Simulation summary

| Compound | Symmetry | Case | Method | Remark | Result |
|---|---|---|---|---|---|
| glassy Si$_{2}$N$_{2}$O | - | reaction Si-O + CH3OH → Si-OCH3 + H-O of one molecule with one Si-O bond, at one Si–O–Si linkage of 122°, 1.63 Å breaking bond selected for a low-energy saddle point, target Si bonded to 3 O and 1 N, leaving O to 2 Si | r2SCAN+rVV10 | barely checked against measurements; a learned potential made the glass; probably about 0.2 eV too low, to judge by coupled cluster on molecules; the attacked bond doesn't fully break | E$_{TS}$ (vs. free gas + empty glass) -0.12 eV; transition-state energy above the molecule's lowest state beside the bond 0.58 eV |
| NO(ads) on freestanding ML-WS$_{2}$ | - | associative (non-dissociative) adsorption at 0.72 nm⁻² | r2SCAN+rVV10 | - | adsorption-induced deformation energy of the surface 0.00 eV; adsorbate distortion energy 0.00 eV; interaction energy of adsorbate and substrate frozen in their adsorbed geometries -0.13 eV; nonlocal dispersion contribution to the adsorption energy -0.09 eV; ΔZPE_ads 0.02 eV; highest harmonic vibrational frequency of the adsorbate 1927 cm⁻¹ |
| Ge at the coincidence interface of Mo(110) with Ti-terminated TiN(111) | - | substituting on the most compressed Mo site, one solute atom per 0.98 nm², matched at 14:13 surface cells, rotated by 0.8°, TiN strained by 0.2% and -2.7% | r2SCAN | not checked against measurements; an idealized interface, with no sites tried inside the TiN | energy of the segregated solute minus that of the solute on a substitutional site in bulk Mo 0.10 eV |
| InAl$_{3}$P$_{4}$ | P$\bar{4}$3m | La$_\text{Al}$ center, ordered alloy | r2SCAN | - | no. of unpaired electrons for defect charge +1 1; no. of unpaired electrons for defect charge 0 0.0; m$_{loc}$(La), q = +1, PAW-sphere projection 0.07 μ_B |
| the reaction SiH2I2* → SiH2I* + I* on Co/Si-terminated CoSi(100) precovered with 3.4 CH2CHCH2 per nm² | - | 1.17 nm² cell | rev-vdW-DF2 | this method missed its lab check on clean surfaces' barriers; the barrier may be too high, as the path starts above the reactants' lowest state; the layer rearranges into a higher form than its reference, and a lower one may exist | E$_{TS}$ − E(gas-phase reactant) -0.83 eV; transition-state energy relative to that on the clean surface, both referenced to the gas phase 1.57 eV |
| amorphous mixed oxide of indium, gallium and zinc in the atomic proportions 2:3:1 | - | 36 Ga atoms, defect-free quenched configuration #6 | r2SCAN | such values missed their lab check; a learned potential made the glass | avg. ⁷¹Ga QCC magnitude (C_Q, all sites) 17.4 MHz; mean absolute ⁷¹Ga quadrupolar coupling constant C_Q over the 23 sites coordinated by 4 O atoms 18.5 MHz; mean absolute ⁷¹Ga quadrupolar coupling constant C_Q over the 13 sites coordinated by 5 O atoms 15.5 MHz |
| α-quartz SiO$_{2}$ | P3$_{2}$21 | nearest-neighbor Zr$_\text{Si}$–C$_\text{O}$ pair, charge +1, spin 1/2, about C1 symmetry, nucleus: Zr with 5 O at 1.89 to 2.58 Å and 1 C at 2.13 Å, part of the defect, 2.13 Å from the atom with the most spin | HSE06 | a lower, rearranged state exists | f-orbital spin population in the atom's PAW sphere 0.001 electrons |
| AlN(10-10), with one F on each top Al and one H on each top N | - | Cl atom (bonded to Mo; accepting 2 H bonds from N; one of 2 alike) of intact adsorbed MoO2Cl2, at a coverage of 1.08/nm² | HSE06 ΔSCF on r2SCAN+rVV10 geometries | not checked against measurements | ΔBE(Cl 2p3/2) vs. Cl bonded to Mo in MoO$_{2}$Cl$_{2}$(g) -1.81 eV |
| elementary step CH$_{3}$CH$_{2}$CH$_{2}$C* → CH$_{3}$CH$_{2}$CHC* + H* on the Al/Cu-terminated θ-CuAl$_{2}$(101) surface | - | - | r2SCAN+rVV10//rev-vdW-DF2 | the same calculation in rev-vdW-DF2 missed its lab check | E$_{a}$ from the adsorbed reactant 0.82 eV |
| the reaction IrH(PF3)4* → IrH(PF3)3* + PF3* on Ir(111) precovered with 5.6 NH per nm² | - | 1.61 nm² cell | harmonic transition-state theory on optB88-vdW//rev-vdW-DF2 | the same calculation in rev-vdW-DF2 missed its lab check on clean surfaces' barriers; the layer has a lower arrangement that the search missed; the barrier may be too high, as the path starts above the reactants' lowest state; the layer rearranges into a higher form than its reference, and a lower one may exist; the search may have missed a lower arrangement of the layer; a lower path, on which other bonds change too, may exist; only an estimate, as no saddle converged; may be too fast, as any rise to the separated fragments isn't counted | log10 of the forward rate coefficient in s⁻¹ at 200 °C 3.9; log10 of the forward rate coefficient in s⁻¹ at 300 °C 5.2; log10 of the forward rate coefficient in s⁻¹ at 400 °C 6.1; log10(reaction probability per collision from the gas) at 300 °C, site blocking by the layer ignored -4.2 |
| MgAl2O4 spinel | Fd-3m | P on Mg's site | r2SCAN | - | nearest-neighbour P–O distance, charge state -1 1.97 Å; P off-site displacement, q = -1 0.60 Å |
| P21/c-phase ZrO$_{2}$ with 6.25% of the cation sites taken by Ta and 3.12% of the anion sites taken by N | - | 0 GPa, Zr$_{30}$Ta$_{2}$O$_{62}$N$_{2}$ quasirandom supercell, single configuration | HSE06 on r2SCAN+rVV10 geometries | not checked against measurements | calculated bandgap energy (counting any defect levels) 4.68 eV |
| A-La$_{2}$O$_{3}$ | - | nearest-neighbor H$_\text{i}$–Al$_\text{La}$ pair, charge 0, spin 1/2, about C1 symmetry, nucleus: O with 4 La at 2.33 to 2.39 Å, 2.39 Å from the atom with the most spin | HSE06 | this charge is never the stable one; the cell is far too small for this state | oxygen-17 hyperfine interaction tensor eigenvalue closest to zero 1.67 MHz; intermediate-magnitude principal value of the ¹⁷O hyperfine tensor 1.88 MHz; ¹⁷O A-tensor eigenvalue of largest magnitude -10.3 MHz; core-polarization contribution to the ¹⁷O isotropic hyperfine coupling constant 2.80 MHz |
| amorphous mixed oxide of indium, gallium and zinc in the atomic proportions 2:1:3 | - | In atom (bonded to 5 O; 3.39 Å from the defect) at an O vacancy with one H 2.2 Å away (charge -1; as H on metal; the missing O was bonded to 1 Ga and 2 Zn; the metals nearest to the vacant site are In at 1.6 Å, In at 1.8 Å, Ga at 2.5 Å, Zn at 2.6 Å and Zn at 3.2 Å) | HSE06 on r2SCAN geometries | such values missed their lab check, which had only other elements; a learned potential made the glass; the structure isn't a minimum in HSE06; metals trap two of the electrons, and in HSE06 such forms are almost never as stable as charge +1; includes a lasting rearrangement of the glass | C_Q (e²qQ/h) of ¹¹⁵In 216 MHz |
| Ni$_{2}$Si | Pnma | Ta$_\text{Ni}$ center, most favorable crystallographically distinct site | optB86b-vdW on r2SCAN geometries | not checked against measurements | solution energy of Ta relative to bulk Ta and bulk Ni 1.10 eV |
| gaseous GeH3(hmds) | - | name: (bis(trimethylsilyl)amino)germane | binary-encounter-Bethe (BEB) theory on Hartree-Fock orbitals with an ωB97M-V threshold | not checked against measurements | electron energy at the ionization cross section maximum 71 eV |
| unmodified cobalt (0001) | - | ordered monolayer of the sulfonic acid C6H6O3S (R-SO3H → RSO3* + ½ H2, R = phenyl), molecular coverage 4.76 nm⁻², 2 per periodic cell | r2SCAN+rVV10 on rev-vdW-DF2 geometries | not checked against measurements; uncertain by about 0.2 μB | adsorption-induced change in the spin magnetic moment of the ferromagnetic slab 0.1 μB per molecule |
| C | Fd$\bar{3}$m | Ga$_\text{C}$ center, charge 0, spin 1/2, about C3v symmetry, nucleus: C with 3 C at 1.50 to 1.52 Å and 1 Ga at 1.78 Å, 2.92 Å from the atom with the most spin, mean of 3 alike | r2SCAN on HSE06 geometries | - | Voronoi spin population of the atom 0.031 electrons |
| elementary step SiHCl$_{3}$* → SiHCl$_{2}$* + Cl* on tetragonal MoSi$_{2}$(112) (Si termination) with PF$_{3}$ pre-adsorbed at 4.0 per nm² | - | in-plane cell area 1.24 nm² | harmonic transition-state theory on RPBE//rev-vdW-DF2 | an adsorbed state may be short-lived; the layer has a lower arrangement that the search missed; the search may have missed a lower arrangement of the layer; only an estimate, as no saddle converged; the reactant is unbound in this method, so this means little | log10 of the forward rate coefficient in s⁻¹ at 200 °C -1.0; log10 of the forward rate coefficient in s⁻¹ at 300 °C 1.2; log10 of the forward rate coefficient in s⁻¹ at 400 °C 2.7 |
| MgO | - | nearest-neighbor B$_\text{Mg}$–Al$_\text{Mg}$ pair, minimum-energy configuration at every charge state | HSE06 | the supercell may bias an open shell's anisotropy; not checked against measurements | minimum principal component of the elastic dipole tensor, charge state +1, Fermi level at the valence band maximum (positive for expansion) -7.6 eV; intermediate principal double-force moment of the defect (elastic dipole, positive = expansive), charge +1, Fermi level at the top of the valence band -4.0 eV; largest principal elastic dipole component, q = +1, Fermi level referenced to and set at the VBM (positive sign for lattice dilation) 5.0 eV |
| initially bare InP(110), after adsorbing 8.2 I per nm² | - | 1.47 nm² cell | r2SCAN+rVV10 | a rebuilt layer, which a real surface needn't reach; from a provisional projection | ICOHP_avg,before of retained P–In back bonds for surface P that ends up bonded to 1 added I -4.80 eV; post-modification mean ICOHP of surviving back bonds to In at surface P bonded to 1 added I -4.30 eV |
| Cu(111) (clean) | - | band of the antisymmetric Mo-O stretch of O bonded to Cu and Mo (one mode per cell) at the reacting site after the step MoO2Cl2 → MoO2Cl* + Cl*, in-plane cell area of 0.9 nm² | r2SCAN+rVV10 | not checked against measurements; the product may have lower forms | IR intensity per cell from the dynamic dipole normal to the surface 0.1 km/mol |
| (2×2) reconstruction of clean InAs(111)B | - | reaction In(CH3)3(g) → In(CH3)2* + CH3* (dissociative adsorption) at two atoms of one trimer (bare As and bare As), A = 1.92 nm² per surface cell | r2SCAN+rVV10 | - | ΔZPE‡ (transition state minus adsorbed state) 0.00 eV; difference in zero-point energy between the transition state and the separated reactants 0.04 eV; zero-point energy correction to the adsorption energy before reaction 0.04 eV |
| reaction Hf(MeCp)* → Hf* + (MeCp)* on Si-terminated HfSi(210) (axes b < c < a) | - | - | r2SCAN+rVV10//rev-vdW-DF2 | this method puts whole depositions too far uphill | energy change of the surface reaction, each species adsorbed on its own 1.81 eV |
| monoclinic ZrO$_{2}$ | P2$_{1}$/c | nearest-neighbor F$_\text{i}$–Ti$_\text{Zr}$ pair, charge -2, spin 1/2, about C1 symmetry, nucleus: Zr with 7 O at 2.08 to 2.25 Å, 3.39 Å from the atom with the most spin | HSE06 | hardly checked against measurements for such a metal; the isotropic part is numerically unsure by about 3 MHz; the isotropic part lacks core polarization | ⁹¹Zr Fermi contact term A$_{iso}$ -4.08 MHz |
| aqueous-phase Si-O bond-breaking reaction between the HF$_{2}$⁻ anion and Si(OH)$_{3}$-OH | - | associative pathway, 2 additional explicit waters, etchant concentration 1 mol/L | DLPNO-CCSD(T)/CBS//B3LYP-D4 plus ωB97M-V/SMD solvation | this method missed its lab check | ΔG‡ at 25 °C (maximum rise in G from the reactants or any prior minimum) 43.1 kJ mol⁻¹; common logarithm of the transition-state theory (TST) rate per bond per second in 1 molar etchant at 25 °C 5.2 |
| elementary step Al(CH$_{3}$)$_{2}$Cl* → Al(CH$_{3}$)$_{2}$* + Cl* on CoAl(110) (Al/Co termination, CH$_{2}$CHCH$_{2}$ precoverage 3.3 nm⁻²) | - | in-plane cell area 0.91 nm² | RPBE//rev-vdW-DF2 | the barrier may be too high, as the path starts above the reactants' lowest state; the layer rearranges into a higher form than its reference, and a lower one may exist; no saddle, and the path may rise further; the reactant is unbound in this method, so this means little | top of the proposed energy profile, referenced to the adsorbed reactant 0.54 eV |
| SiH$_{3}$CH$_{3}$* → SiH$_{2}$CH$_{3}$* + H* on CoSi$_{2}$(111), Si-terminated, 1.3 iPr-amd nm⁻² precoverage | - | 1.49 nm² cell, iPr-amd: N,N'-diisopropylacetamidinate | harmonic transition-state theory on RPBE//rev-vdW-DF2 | - | log10 k$_{b}$ (s⁻¹ per site, unit coverages) at 300 °C 0.6; log10(reaction probability per collision from the gas) at 300 °C, site blocking by the layer ignored -19.6 |
| Si vacancy near the SiO$_{2}$ interface with fully relaxed (001)-oriented Si$_{0.5}$Ge$_{0.5}$ | - | 3.3 Å into Si$_{0.5}$Ge$_{0.5}$ from interface 2, local environment 2 Ge + 2 Si | TASK | one site in one model; one charge is only metastable; a nearby site is lower; a lower state of another sort isn't counted; includes a wider rearrangement of the stack; the same calculation in HSE06 missed its lab check | trap energy E$_{T}$ − E$_{V}$ for the +1/0 transition, with respect to the Si$_{0.5}$Ge$_{0.5}$ valence band -0.49 eV |
| amorphous mixed oxide of indium, gallium and zinc in the atomic proportions 2:1:2 | - | O atom (bonded to 1 In, 2 Ga and 1 Zn; 3.78 Å from the defect) at an O vacancy (charge +2; the missing O was bonded to 2 In, 1 Ga and 1 Zn; nearest metals Ga at 2.1 Å, Zn at 2.4 Å, In at 2.4 Å, In at 2.7 Å and Ga at 3.0 Å) | r2SCAN | not checked against measurements; a learned potential made the glass; includes a lasting rearrangement of the glass; without the cell's charged background, about 0.2 eV higher per unit of positive charge; with the core hole its sign may differ | initial-state O 1s core-level binding energy shift relative to the O average in the defect-free film 0.47 eV; initial-state O 1s core-level binding energy shift relative to the same atom in the defect-free structure 0.28 eV |
| TiSi$_{2}$ | Cmcm | Al diffusion via vacancies, Si-site substitution plus Si vacancy, a < c < b cell convention | RPBE on r2SCAN geometries | not checked against measurements; activation energies built on it missed their lab check | energy barrier for migration parallel to [100] 0.70 eV; upper bound on the migration barrier within the (010) plane 0.71 eV; upper limit on the migration energy for diffusion in all three dimensions 1.86 eV; highest saddle-point energy for solute jumps, relative to the most stable solute–vacancy pair 0.46 eV |
| solid Co(C7H10N2)2(C8H5F3NO)2 (C7H10N2 has SMILES CN(C)c1ccncc1, C8H5F3NO has SMILES [O-]C(=Cc1ccccn1)C(F)(F)F) | - | molecular crystal, space group P$\bar{1}$, Z = 1 in the primitive cell | r2SCAN+rVV10//rev-vdW-DF2 | the same calculation in rev-vdW-DF2 missed its lab check on differences between like compounds; melting and decomposition are ignored; a free molecule has an imaginary mode; a very soft mode may overstate the entropy and pressure | log10 of the vapor pressure in Pa at 25 °C -20.2; log10 of the vapor pressure in Pa at 275 °C -1.1; log10 of the vapor pressure in Pa at 325 °C 0.8; log10 of the vapor pressure in Pa at 375 °C 2.4; solid–vapour equilibrium temperature at 1 Torr 640 K |